Computed values

one F atom replacing one O atom in a-InGaZnO4 cooled at a rate of 3 K ps⁻¹, parent site O, CN = 4: Zn (1.98 Å), In (2.15, 2.17, 2.19 Å) by HSE06 (relaxed in HSE06) (remark: a learned potential made the glass; not checked against measurements; one site in one model) → transition level (−1/+1) below Ec -1.20 eV
amorphous Ga-Zn oxide (Ga:Zn = 2:1), Zn atom (bonded to 4 O; 3.71 Å from the defect) at interstitial H (charge +1; as a hydroxyl; nearest metals Ga at 2.4 Å, Zn at 2.5 Å, Ga at 2.7 Å, Ga at 2.8 Å and Zn at 2.8 Å) by r²SCAN (remark: such values missed their lab check; a learned potential made the glass) → electric quadrupole interaction constant C_Q(⁶⁷Zn) -28.9 MHz, ηQ 0.85
In-Zn-O in the amorphous phase (In:Zn at. ratio 1:1), O atom (bonded to 3 In and 1 Zn; 3.82 Å from the defect) at interstitial H (charge +1; as a hydroxyl; nearest metals In at 2.3 Å, Zn at 2.5 Å, In at 2.6 Å, In at 2.6 Å and In at 2.9 Å) by r²SCAN (remark: not checked against measurements; a learned potential made the glass; without the cell's charged background, about 0.2 eV higher per unit of positive charge; with the core hole its sign may differ) → O 1s binding energy shift without final-state effects, relative to the O average in the defect-free film 0.26 eV, initial-state ΔBE(O 1s) vs. the same atom without the defect 0.09 eV
decomposition of adsorbed Mo(HF)N to adsorbed MoN and HF over the Mo/N-terminated (001) surface of β-Mo2N by harmonic transition-state theory on rev-vdW-DF2 (remark: this method missed its lab check on barriers) → log10 of the forward rate coefficient in s⁻¹ at 200 °C 9.5, log10 of the forward rate coefficient in s⁻¹ at 300 °C 10.1, log10 of the forward rate coefficient in s⁻¹ at 400 °C 10.5, log10 of the reverse reaction rate per site in s⁻¹ at unit coverages and 300 °C 12.4
H-atom loss on electron ionization of gaseous BH(OH2) (products: B(OH2)⁺ + H + 2 e⁻) by r2SCAN-D4//ωB97X-D3(BJ) (remark: not checked against measurements; a structure keeps a stray imaginary mode; the neutral has a lower form) → thermochemical threshold at 0 K 9.95 eV
amorphous In-Ga-Zn-O (In:Ga:Zn = 5:1:3), O atom (bonded to 2 In and 2 Zn; 3.31 Å from the defect) at an O vacancy holding two H (charge 0; as two H on metals; the missing O was bonded to 2 In and 1 Zn; nearest metals In at 2.1 Å, In at 2.1 Å, Zn at 2.2 Å, In at 3.2 Å and Zn at 3.2 Å) by r²SCAN (remark: not checked against measurements; a learned potential made the glass; with the core hole its sign may differ) → O 1s binding energy shift without final-state effects, relative to the O average in the defect-free film 0.22 eV, initial-state ΔBE(O 1s) vs. the same atom without the defect 0.03 eV
amorphous In-Ga-Zn-O (In:Ga:Zn = 1:3:2), O atom (bonded to 3 Ga; 2.68 Å from the defect) at an O vacancy holding two H (charge 0; as two H on metals; the missing O was bonded to 1 In, 1 Ga and 2 Zn; nearest metals Zn at 1.7 Å, Ga at 1.9 Å, Zn at 2.3 Å, In at 2.4 Å and Zn at 3.5 Å) by r²SCAN (remark: not checked against measurements; a learned potential made the glass; with the core hole its sign may differ) → O 1s binding energy shift without final-state effects, relative to the O average in the defect-free film 0.84 eV, initial-state ΔBE(O 1s) vs. the same atom without the defect -0.19 eV
the gas-phase dissociative electron attachment e⁻ + InMe2(SMe) → InMe2⁻ + SMe by B2GP-PLYP-D3(BJ)//ωB97X-D3(BJ) (remark: not checked against measurements) → thermochemical threshold at 0 K 1.89 eV
bare Ru(0001) surface, HfI4 adsorbed on a full inhibitor layer of butanethiol (bound by BuSH → C4H9S* + ½ H2; 5.7 per nm²), 1.57 nm² surface unit cell by optB88-vdW//r2SCAN+rVV10 (remark: not checked against measurements) → adsorption energy for molecular (undissociated) adsorption, negative if favorable -0.61 eV
B3 aluminum antimonide, Al-site Be (BeAl), net charge -1 per defect, number density 1 x 10^20/cm^3, scattering by free charge carriers excluded by PBEsol (partly with r2SCAN force constants) + T-matrix and Boltzmann transport (remark: the same calculation in r2SCAN missed its lab check on dopants that give free carriers; the defect's scattering is probably a little low) → average phonon-defect scattering rate at 0.5 THz 0.0067 ns⁻¹, average phonon-defect scattering rate at 1 THz 0.19 ns⁻¹, average phonon-defect scattering rate at 1.5 THz 3.7 ns⁻¹, average phonon-defect scattering rate at 2 THz 24 ns⁻¹, average phonon-defect scattering rate at 3 THz 24 ns⁻¹
CH2OH/C54-TiSi2(111) (Si-terminated) by rev-vdW-DF2 → Bader net charge Q_ads -0.67 e, work function shift on adsorption at 1 adsorbate per 1.36 nm² -0.51 eV, top harmonic vibrational frequency of the adsorbed species 3593 cm^-1
Ge(100)-(2×1), with one OH and one H on each dimer, and every OH on the same side of the row, band of the O-H stretch of OH bonded to Ge (3 modes per cell) at the reacting site before the step O-H* + Hf(NEtMe)4 → O-Hf(NEtMe)3* + HNEtMe, 1.3 nm² cell by r2SCAN+rVV10 → min. harmonic freq. in the band 3755 cm^-1, ω_harm (highest mode of the band) 3762 cm^-1
the gas-phase reaction Ru(C2H5)Cp(CO) + Si(OH)(OSiH3)3 → RuH(OSi(OSiH3)3)(C2H5)Cp(CO), second reactant: a molecular model of a lone silanol; surface modeled: silica by ωB97M-V//ωB97X-D3(BJ) (remark: not checked against measurements; a species has a lower, rearranged form) → enthalpy of reaction at 298 K 18.7 kJ/mol, reaction Gibbs energy ΔrG at 100 °C and 1 bar 104.3 kJ/mol, reaction Gibbs energy ΔrG at 200 °C and 1 bar 127.7 kJ/mol, reaction Gibbs energy ΔrG at 300 °C and 1 bar 151.0 kJ/mol, reaction Gibbs energy ΔrG at 400 °C and 1 bar 174.2 kJ/mol
the aqueous cleavage of the Si-N bond of Si(OH)3-NHSiH3 (a cluster model of silicon nitride) by water (helped by ethylenediamine), 3 further explicit waters, etchant at 1 mol/L, associative path by ωB97M-V/C-PCM//B3LYP-D4 (remark: this method missed its lab check; ωB97M-V's Si-N barriers are far below those from measured etch rates) → Gibbs energy of activation at 25 °C taken as the largest increase from the reactants or any preceding minimum 67.1 kJ/mol, log10 of the Eyring rate constant per bond (s⁻¹) at 25 °C and 1 M etchant 1.0
In-Zn-O in the amorphous phase (In:Zn at. ratio 1:2), Zn atom (bonded to 4 O; 3.82 Å from the defect) at interstitial H (charge -1; as a hydroxyl; nearest metals Zn at 2.3 Å, Zn at 2.4 Å, Zn at 2.5 Å, In at 2.8 Å and Zn at 3.0 Å) by HSE06 on r2SCAN geometries (remark: such values missed their lab check; a learned potential made the glass; metals trap two of the electrons, and in HSE06 such forms are almost never as stable as charge +1) → electric quadrupole interaction constant C_Q(⁶⁷Zn) -11.6 MHz
amorphous In-Ga-Zn-O (In:Ga:Zn = 2:3:1), 17 O atoms (those within 4 Å of the defect) at an O vacancy holding two H (charge 0; as two H on metals; the missing O was bonded to 1 In and 2 Ga; nearest metals Ga at 1.8 Å, In at 2.1 Å, Ga at 2.5 Å, Zn at 3.3 Å and Ga at 3.4 Å) by r²SCAN (remark: not checked against measurements; a learned potential made the glass) → average initial-state O 1s core-level binding energy shift relative to the same atoms in the defect-free structure -0.01 eV